* orthorhombic NaTaO3 [Pnma, No. 62]: r2SCAN r2SCAN-BTE phonon thermal conductivity at 300 K, maximised over all directions 4.66 W m⁻¹ K⁻¹
* BiAlTeO6 [P312, No. 149]: r2SCAN r2SCAN-BTE phonon thermal conductivity at 300 K, maximised over all directions 7.42 W m⁻¹ K⁻¹
* tetragonal zircon BiVO4 [I41/amd]: r2SCAN r2SCAN-BTE phonon thermal conductivity at 300 K, maximised over all directions 2.53 W m⁻¹ K⁻¹
* CuGePS [Pca21, No. 29], temperature: 300: r2SCAN+rVV10 r2SCAN-BTE phonon thermal conductivity at 300 K, maximised over all directions 14.92 W m⁻¹ K⁻¹, directionally averaged lattice thermal conductivity κl at 300 K for a monoisotopic composition (Peierls–Boltzmann equation, r2SCAN) 14.20 W m⁻¹ K⁻¹, 4ph scattering rate Γ_4ph normalised by the total rate for heat-carrying modes at 300 K (BTE with r2SCAN force constants) 10.0 %, MFP below which phonons contribute 50% of κ_lat at 300 K (r²SCAN, BTE) 219.8 nm, a-axis lattice thermal conductivity at 300 K (r2SCAN, phonon BTE) 13.77 W m⁻¹ K⁻¹, lattice thermal conductivity along the b axis at 300 K (BTE, r2SCAN) 13.01 W m⁻¹ K⁻¹
* BiInS3 [P21/m, No. 11]: r2SCAN+rVV10 r2SCAN-BTE phonon thermal conductivity at 300 K, maximised over all directions 2.40 W m⁻¹ K⁻¹
* rocksalt CaO [Fm-3m, No. 225]: r2SCAN r2SCAN-BTE phonon thermal conductivity at 300 K, maximised over all directions 28.21 W m⁻¹ K⁻¹
* RbK2Au3P2 [R-3m, No. 166]: r2SCAN+rVV10 r2SCAN-BTE phonon thermal conductivity at 300 K, maximised over all directions 0.78 W m⁻¹ K⁻¹
* AgCd3InS5 [P1, No. 1]: r2SCAN r2SCAN-BTE phonon thermal conductivity at 300 K, maximised over all directions 2.59 W m⁻¹ K⁻¹